a-InGaO (In:Ga = 2:1), In atom (bonded to 6 O; 3.60 Å from the defect) at an O vacancy with one H 4.3 Å away (charge -1; as H on metal; the missing O was bonded to 2 In and 1 Ga; the metals nearest to the vacant site are In at 1.8 Å, In at 2.0 Å, In at 2.2 Å, In at 2.3 Å and In at 3.8 Å); r2SCAN meta-GGA (remark: such values missed their lab check, which had only other elements; a learned potential made the glass; it may ionize in a larger cell; metals trap two of the electrons, and in HSE06 such forms are almost never as stable as charge +1); quadrupole coupling C_Q of ¹¹⁵In -44 MHz; field-gradient asymmetry η 0.15
a-InZnO (In:Zn = 5:1), In atom (bonded to 6 O at 2.07 to 2.40 Å), quenched, defect-free, sample ID 5; r2SCAN meta-GGA (remark: such values missed their lab check, which had only other elements; a learned potential made the glass); quadrupole coupling C_Q of ¹¹⁵In -315 MHz; field-gradient asymmetry η 0.05
a-InZnO (In:Zn = 2:1), In atom (bonded to 5 O; 2.63 Å from the defect) at two interstitial H from a split H2 (charge 0; as one H on metal and a hydroxyl; the metals nearest to either H are Zn at 1.7 Å, In at 2.1 Å, In at 2.6 Å, In at 2.8 Å and In at 2.9 Å); HSE06 on r2SCAN geometries (remark: such values missed their lab check, which had only other elements; a learned potential made the glass); quadrupole coupling C_Q of ¹¹⁵In -341 MHz